At the HSE06 level, monoclinic Sn₄B₂O₁₁ (P2/c) shows a calculated band gap of 3.29 eV.

At the r2SCAN level, CdZn4Se5 (I-4) shows a bulk modulus of 62 GPa.

According to r2SCAN+rVV10, triclinic Ag₇MnGaSn₃Te₄Se₈ (P1) has a shear modulus of 11 GPa and a Young's modulus of 29 GPa.

According to r2SCAN, rhombohedral Ta₃Co₁₆ (R3) has a formation energy of 0.02 eV/atom.

At the r2SCAN+rVV10 level, Na3ScBr6 (P21/c) shows a density of 3.63 g/cm³, an energy above competing phases of 14 meV/atom and a cohesive energy of 3.50 eV/atom.

According to r2SCAN, K2Sc3Zr6O4N8 (Cm) has a density of 4.93 g/cm³, a cohesive energy of 6.54 eV/atom and a states at Fermi level of 0.158 per eV per atom.

According to HSE06 with spin-orbit coupling where it matters, at 300 K, triclinic Fe₁₁Ti(PO₄)₈ (P1̄) (carriers: electrons) (remark: without spin-orbit coupling) has a density-of-states mass of the electrons in HSE06 of 5.39 mₑ.

At the r2SCAN level, K4Bi3SbO12 (R3) shows a net magnetic moment of 0.00 μB/atom.